DFT results

crystal & symmetry & case & functional & remark & result \\
\hline
Cd5Sn3Se8 & R-3m, No. 166 & point defect V_Sn^0, 32-atom cell & r²SCAN & - & average nearest-neighbor outward relaxation at the defect site 0.012 Å; maximum host-atom displacement 0.168 Å \\
CuC4N2H4Cl2 & - & point defect Cd_Cu in a sheet, 1 in 4 & HSEsol & - & electron affinity 3.9 eV \\
wolframite-type InVO4 & - & point defect Cd_V, 1 in 4 & r²SCAN & - & cell parameter a 4.840 Å; b 5.667 Å; length of lattice vector c 5.106 Å; doped-site bond distance d_avg, averaged over the 6 nearest neighbours 2.195 Å; change in average atomic volume 5.722 % \\
A15 Nb3Sn & - & point defect Y_Nb, 1 in 24 & AM05 & - & mean density of states in a window of roughly ±0.4 eV centred on E_F 1.137 states/eV per atom \\
(100) Ga5NAs4 surface & Imm2, No. 44 & 3.8 Å film & r2SCAN+SOC & doubtful: it includes the strain energy of another functional's geometry & γ_surf 0.5 J/m2 \\
LaYInGa & P4mm & (110) surface, 7.8 Å film & HSE & - & work function Φ 3.5 eV \\
Na2GeS3 & P2_1/c, No. 14 & point defect As_S (5-fold site), 1 in 12 & r2SCAN+D3(BJ) & - & total magnetic moment per cell 1 μB; largest atomic spin magnetic moment 0.388 μB \\
(11-20) ordered Mg0.4Cd0.6S0.2Te0.8 surface & R3m, No. 160 & 8.9 Å film & HISS & - & calculated smallest direct gap 2.898 eV \\
CaY2In9 & P4/mmm & neutral In vacancy (site 2 of 4), 24-atom cell, from the pure elements & MACE-MPA-0 (machine-learned potential) & - & formation energy E_f 1.1 eV \\
Y2Rh3Cu & R-3m & - & vdW-DF2 & - & mean density of states in a window of roughly ±0.4 eV centred on E_F 0.735 states/eV per atom \\
Nb5Pd4As4 & - & slab cut parallel to the (110) plane, about 7 Å thick, with Au for the outermost Pd & LDA & - & mean density of states in a window of roughly ±0.2 eV centred on E_F 0.661 states/eV per atom \\
BaCaZnP2 & Cmc21 & - & optPBE-vdW & doubtful: it includes the strain energy of another functional's geometry & enthalpy of formation -1.1 eV/atom \\
SnGe2Se2Te & Cmc2_1, No. 36 & - & LDA & doubtful: it includes the strain energy of another functional's geometry & enthalpy of formation -0.2 eV/atom \\
(100) CaPtPdGa2 surface & P4/nmm, No. 129 & 4.1 Å film & HISS & - & calculated band gap 0.0 eV \\
ordered CoIn0.2Al0.8 & P4/mmm, No. 123 & - & optPBE-vdW & - & mean density of states in a window of roughly ±0.2 eV centred on E_F 0.439 states/eV per atom \\
Pd6ZnSi & I4/mmm & (100) surface, 10.1 Å film & vdW-DF2 & - & work function Φ 5.2 eV \\
RhZnSb & F-43m, No. 216 & point defect V_Rh^0, 24-atom cell & HSE & - & mean density of states in a window of roughly ±0.4 eV centred on E_F 0.452 states/eV per atom \\
FeIn2S4 & I-42m & - & GGA-PBEsol & - & mean density of states in a window of roughly ±0.4 eV centred on E_F 0.333 states/eV per atom; spin polarization near the Fermi level -97.42 %; largest atomic spin magnetic moment 3.118 μB \\
(110) ordered MgSe0.5Te0.5 surface & I-42d, No. 122 & 8.8 Å film & optB86b-vdW & - & electron affinity 3.5 eV \\
Ga3TeSeS & - & Al substituting for Ga (next to 1 Ga, 1 S and 2 Te) in a sheet, 8.33% Al & r²SCAN & - & calculated largest energy gap near the Fermi level 1.928 eV; calculated energy of the lowest unoccupied state relative to the highest occupied state 1.928 eV \\
(100) MoCoNi2Si5 surface & I-4m2, No. 119 & 5.6 Å film & r²SCAN & - & work function Φ 4.7 eV \\
Zr7In & Fm-3m & neutral H interstitial, 32-atom cell & SOGGA11 & - & mean density of states in a window of roughly ±0.4 eV centred on E_F 1.380 states/eV per atom \\
(101) NbMo4Cr surface & P4/mmm, No. 123 & 11.8 Å film & HSE & doubtful: it includes the strain energy of another functional's geometry & γ_surf 3.4 J/m2 \\
TiIr5 & Cmmm, No. 65 & point defect Ir_Ti^0, 36-atom cell & r²SCAN & - & mean density of states in a window of roughly ±0.4 eV centred on E_F 0.804 states/eV per atom \\
Mg2Ir5AlB2 & P4/mbm, No. 127 & point defect Pt_Ir (4-fold site), 1 in 20 & mBEEF & - & mean density of states in a window of roughly ±0.4 eV centred on E_F 0.262 states/eV per atom \\
(11-20) YCuSi surface & P-6m2, No. 187 & 12.2 Å film & HSE & - & calculated band gap 0.0 eV \\
MnPtSe3S & Pm, No. 6 & - & rev-vdW-DF2 & - & atomic volume 20 Å3/atom \\
In4Ga3P3As4 & Cm, No. 8 & point defect Sn_In (next to 3 As and 1 P), 1 in 12 & vdW-DF3-opt2 & - & calculated energy of the lowest unoccupied state relative to the highest occupied state 0.000 eV \\
ordered Sn0.4Ge0.2Si0.4 & C2/m, No. 12 & point defect Ga_Ge, 1 in 6 & rev-vdW-DF2 & doubtful: it includes the strain energy of another functional's geometry & substitutional energy 0.0 eV \\
ordered Sc0.375Ga0.625N & I-4m2, No. 119 & - & LAK & - & calculated band gap 2.9 eV \\
Y5Si3 & I4/mcm, No. 140 & point defect N_i^0, 32-atom cell, Y-rich & r2SCAN+D3(BJ) & - & formation energy E_f -3.2 eV \\
VAu2 & Cmcm, No. 63 & - & GGA-PBEsol & - & mean density of states in a window of roughly ±0.4 eV centred on E_F 1.037 states/eV per atom; spin polarization near the Fermi level 64.33 %; largest atomic spin magnetic moment 1.468 μB \\